hexagonal Al1 N1 V2 [P63/mmc]; PET-OMat-S (machine-learned potential); softest optical mode frequency at q = 0 (negative if unstable) 95.12 cm⁻¹
tetragonal Cs1 Na1 Po1 [P4/nmm]; DFT-LDA; softest optical mode frequency at q = 0 (negative if unstable) 39.79 cm⁻¹
tetragonal Mg1 Ni1 Sc2 [P4/mmm]; PET-OMat-S (machine-learned potential); softest optical mode frequency at q = 0 (negative if unstable) 131.1 cm⁻¹
trigonal Bi2 Ca1 O6 [P-31m]; GGA-PBEsol; softest optical mode frequency at q = 0 (negative if unstable) 71.67 cm⁻¹
Zr2FeIn [P4/mmm]; GGA-PBEsol; softest optical mode frequency at q = 0 (negative if unstable) 80.62 cm⁻¹
trigonal Ca2 Sr1 Te3 [P-3m1]; GGA-PBEsol; softest optical mode frequency at q = 0 (negative if unstable) 68.92 cm⁻¹
La4AsTe3 [R-3m]; PET-MAD-S 1.6 (machine-learned potential); softest optical mode frequency at q = 0 (negative if unstable) 51.33 cm⁻¹
trigonal Co1 Ni3 Pt2 [P3m1]; r2SCAN meta-GGA; softest optical mode frequency at q = 0 (negative if unstable) 50.64 cm⁻¹